Computed values

Task: estimate the r²SCAN result for a (100) slab of CaGa3Zn (approximately 8 Å thick).
Answer: workfunction 4.04 eV

Task: estimate the r²SCAN+SOC result for a BLa2Pd6(0001) slab (R-3m) (film 15.4 angstroms in thickness).
Answer: workfunction 3.82 eV